First-principles data

PBEsol gives the (010) surface of orthorhombic zinc germanium nitride (d_slab = 9.6 Å) an ionization potential (IP) of 6.04 eV.

WC predicts that a two-dimensional (2D) nanosheet of ordered Sc2S1.5Se1.5 has an ionization potential (IP) of 6.50 eV.